Ir (space group Fm-3m), Cu-O pair (Cu on Ir's site and O off-centre on a vacant Ir site), 108-site supercell, 2.89 Å apart, on lattice sites 2.72 Å apart, sharing 1 host neighbour, O beside 3 Ir
functional: r²SCAN
shortest O-Ir distance: 2.00 Å
displacement of O off the lattice site: 1.09 Å